Computed values

titanium vanadium boride (TiVB4) (P6/mmm, no. 191) was studied in r2SCAN meta-GGA, where its bulk resistivity at room temperature equals 8.0 uOhm cm.
ZrTiCH (P3m1, no. 156) was studied in r2SCAN meta-GGA, where its enthalpy of formation equals -0.77 eV/atom.